Formula; Space group; System; Method; Directionally averaged tensile surface stress [N/m]
Sc3NiSi3; C2/m; (20-1) surface, ending in Sc over ScSi; r2SCAN meta-GGA; 0.6
TeO2; P-1; (-111) surface, ending in O over O and TeO2; r²SCAN+rVV10; 0.8